{"compound": "VOBr2I", "space_group": "C2/m", "method": "r2SCAN+D3(BJ)", "mean V–neighbor distance (2 nearest neighbors) [Å]": 1.796}